Calculated properties

- In3AlP2Sb2 [Amm2], +1% uniaxial strain along [100]: PET-OMAD-S (machine-learned potential) mean atomic volume 28.4 Å3/atom
- monoclinic CGe2Os2Y2 [C2/m, monoclinic]: BEEF-vdW electronic DOS in a window of about ±0.2 eV centered on the Fermi energy 0.398 states/eV per atom
- SrCa2Cr3Ni3P6 [F222], at 3 GPa: r2SCAN longest Sr bond length in the first coordination shell 3.339 angstrom, volume change -3.829 %
- monoclinic AgCl2F4FrSn [C2, monoclinic], (001) biaxial strain, ε = -0.8%: r²SCAN+rVV10 effective mass of electrons 0.58 m_e
- tetragonal H2N2SnTi [P4mm, tetragonal]: PBEsol mean atomic volume 10.5 Å3/atom
- triclinic C5H6N2O5 [P-1, triclinic], at p = 2 GPa: HSE06+D3(BJ) (remark: doubtful) effective mass of electrons 4.78 m_e
- W2TiSiC4 [P3m1]: r2SCAN mean atomic volume 12.2 Å3/atom
- cubic Ba2O6PdZr [Fm-3m, cubic]: LDA (remark: doubtful) harmonic average of the effective mass of holes over crystal directions 2.338 m_e
- monoclinic Hf3O2Ti [C2/m, monoclinic]: PBEsol+DMFT largest long-lived d-shell local moment in the paramagnetic state 0.083 Bohr magnetons, largest instantaneous d-shell moment m_inst 1.523 Bohr magnetons, effective mass enhancement 1.078
- YbZn2P2 [P-3m1]: WC (remark: doubtful: the average over energy may be far from the value at the Fermi level itself, and can even change the other way) electronic DOS in a window of about ±0.2 eV centered on the Fermi energy 1.066 states/eV per atom
- monoclinic C14H8Se2 [P21/c, monoclinic]: DD-r²SCANH calculated direct gap E_g,dir 4.355 eV
- cubic Ca3O4Pb [Pm-3m, cubic]: LDA calculated band gap 0.78 eV
- monoclinic AsGaIn5N5 [Cm, monoclinic], (001) biaxial strain, ε = +1%: GFN1-xTB (tight binding) strain energy E_s 1.036 meV per atom, mean biaxial stress (tension positive) 0.999 GPa
- rhombohedral AlIn2NiO6 [R3, rhombohedral]: PBEsol electronic DOS in a window of about ±0.2 eV centered on the Fermi energy 0.381 states/eV per atom, degree of spin polarisation around E_F 99.99 %, max. atomic spin moment m_s 0.755 Bohr magnetons
- tetragonal Ta8V [I4/mmm, tetragonal], in the unit cell of VMo8: HSE03 calculated band gap 0.00 eV
- TiNiSi-type GePtTi, (001) biaxial strain, ε = -0.75%: PET-OMat-S (machine-learned potential) mean atomic volume 15.7 Å3/atom
- orthorhombic MnReTa4VW [Pmm2, orthorhombic]: r2SCAN calculated band gap 0.00 eV
- tetragonal Cr4GaMg [P4/nmm, tetragonal]: PBEsol (remark: not the ground state; doubtful) magnetic moment 0.01 μB per atom
- cubic CrFeV2 [Fm-3m, cubic]: HSE06 (remark: doubtful) mean magnitude of the group velocity on the Fermi surface 4.195 10⁵ m/s
- tetragonal CoHf4P [P4/mcc, tetragonal], uniaxial strain ∥ [001]: -0.75%: r2SCAN average transverse strain 0.174 %
- monoclinic Ni7Pt5 [Cm, monoclinic]: SevenNet-0 (machine-learned potential) mean atomic volume 12.9 Å3/atom
- orthorhombic CoFeNiV [Pmmm, orthorhombic]: LDA formation energy per atom -0.25 eV per atom
- monoclinic AuBi2CuTe6 [Cm, monoclinic]: r2SCAN calculated direct gap E_g,dir 0.382 eV
- tetragonal AuCoTi4 [P4/mmm, tetragonal]: LAK magnetic moment 0.07 μB per atom